{"compound": "Cd6SeTe5", "space_group": "P2/m, #10", "method": "r2SCAN", "remark": "doubtful", "electronic density of states near the Fermi level (within about 0.4 eV) [states/eV per atom]": 0.207}
{"compound": "ordered ZrS0.5SeTe0.5", "system": "nanosheet, +2% in-plane biaxial strain", "method": "SevenNet-l3i5 (machine-learned potential)", "strain energy per atom [meV atom⁻¹]": 6.296, "mean in-plane 2D stress (positive = tensile) [N/m]": 1.148}
{"compound": "stannous sulfide (SnS)", "space_group": "P6_3mc, #186", "system": "cell parameters taken from PbS", "method": "LDA", "wavenumber of the lowest-lying optical phonon at the Brillouin zone centre (negative if imaginary) [cm^-1]": 41.46}
{"compound": "CaHg5", "space_group": "P6/mmm, #191", "method": "PBEsol", "wavenumber of the lowest-lying optical phonon at the Brillouin zone centre (negative if imaginary) [cm^-1]": -39.89}
{"compound": "ordered MgSnS1.5Se0.5", "space_group": "Cm, #8", "method": "LDA", "remark": "doubtful", "effective mass of electrons [m_e]": 0.33}
{"compound": "ZrPtS4", "space_group": "C2/m, #12", "method": "PET-OMat-S+D3(BJ) (machine-learned potential)", "bulk modulus B0 [GPa]": 43}
{"compound": "NaLaW2O8", "space_group": "I-4", "system": "+1% uniaxial strain along [001]", "method": "r²SCAN+rVV10", "hole effective mass (harmonic mean over directions) [m_e]": 2.509}
{"compound": "ordered Ge0.5Sn2.5N4", "space_group": "I-4, #82", "method": "PBE", "remark": "without LO-TO splitting", "ω_max(Γ) [cm^-1]": 719}